crystal	space group	system	method	net spin on the atom (in its Voronoi cell) [electrons]
4H-SiC	P63mc	Be on Si's site next to P on C's site, 4H polytype, charge 0, spin 1/2, on the hexagonal site of Si and the quasi-cubic site of C, about C1 symmetry, nucleus: C with 4 Si at 1.88 to 1.90 Å, 5.97 Å from the atom with the most spin	r2SCAN on HSE06 geometries	0.043